## Ga2Sr3O6 in #139
GGA-PBEsol results
K0: 123 GPa

## PtAuRuTi in #47
GGA-PBEsol results
K0: 245 GPa

## PbRhNb in #216
DFT-LDA results
K0: 169 GPa

## InNi2Ta in #225
PET-OMAD-S (machine-learned potential) results
K0: 185 GPa

## GaAlZr4 in #97
GGA-PBEsol results
K0: 110 GPa

## indium monosulfide in #58
PET-OMAD-S (machine-learned potential) results
K0: 32 GPa

## strontium aluminate in #11
SevenNet-0 (machine-learned potential) results
K0: 137 GPa

## RbAsCl3F in P1
SevenNet-l3i5 (machine-learned potential) results
remark: doubtful: it relaxed to a cell whose proportions differ from the given one's by over 8%
K0: 9 GPa

## SnZnSSe in #166
PET-MAD-S 1.6 (machine-learned potential) results
K0: 69 GPa

## Cu2TeI6 in #148
PET-OMat-S+D3(BJ) (machine-learned potential) results
K0: 18 GPa

## LuFrO2 in #194
GGA-PBEsol results
K0: 92 GPa

## HgPt2La2 in #71
GGA-PBEsol results
K0: 96 GPa

## PbZnK2O4 in #10
HISS+SOC results
K0: 100 GPa

## Pt2Hf2Ca in #139
HSE results
K0: 117 GPa

## Sc4Sb2AsTe in #65
GGA-PBEsol results
K0: 76 GPa

## BiAuCaBa in #216
GGA-PBEsol results
K0: 41 GPa

## NaCl-type scandium phosphide
r²SCAN results
K0: 102 GPa

## AgAlSnTe4 in I-4
DFT-LDA results
K0: 33 GPa

## Li4OBrI in #107
GGA-PBEsol results
K0: 28 GPa

## SnAuAs in #156
GGA-PBEsol results
K0: 82 GPa

## IrLi2Sb in #216
HSEsol results
K0: 116 GPa

## Ga3InSb4 in #160
GGA-PBEsol results
K0: 48 GPa

## SrCaCdAsSb in Cmc21
PET-OMat-S (machine-learned potential) results
K0: 36 GPa

## strontium hexafluorozirconate in #225
r²SCAN results
K0: 51 GPa